| Crystal | Symmetry | Method | Calculated band gap [eV] |
|---|---|---|---|
| AgCuTi2 | P3m1 | r²SCAN+SOC | 0.00 |